Q: What does LDA give for Ta2V3Re (space group R-3m)?
A: The density of states N(E) averaged over approximately EF ± 0.2 eV is 0.459 states/eV per atom.

Q: What does PET-OMat-S (machine-learned potential) give for ordered Zn0.75Cd0.25S (space group P6_3mc, No. 186)?
A: The average lattice thermal conductivity at room temperature is 12.59 W/m·K, the lattice thermal conductivity perpendicular to the c axis at room temperature is 12.03 W/m·K, the c-axis lattice thermal conductivity at room temperature is 13.70 W/m·K and the Tr(κL)/3 at room temperature with zero isotopic mass variance is 13.33 W/m·K.

Q: What does SevenNet-l3i5 (machine-learned potential) give for CsLiPbF6 (space group P312)?
A: The V/N is 20 Å3/atom.

Task: estimate the r2SCAN result for Sr2Mg3O5 (space group Immm) (-0.8% uniaxial strain along [001]) (remark: without LO-TO splitting).
Answer: highest-frequency Γ mode without LO–TO splitting 624 cm-1